Computed values

| compound | symmetry | system | method | e²Qq/h of ¹¹⁵In [MHz] | site spin magnetisation (Voronoi-cell integration) [electrons] |
|---|---|---|---|---|---|
| bixbyite In2O3 | Ia-3 | Al_In-Al_In pair, charge +1, spin 1/2, on the In site with 6 O at a mean 2.18 Å and the In site with 6 O at a mean 2.19 Å, about C1 symmetry, nucleus: In with 6 O at 2.17 to 2.22 Å, 3.88 Å from the atom with the most spin | DD-PBE0 on HSE06 geometries | 176 | 0.001 |